First-principles data

We ran MS0 on WTi$_{3}$N$_{4}$ (tungsten titanium nitride) (P3m1) and found that its volume per atom is 12 Å3/atom.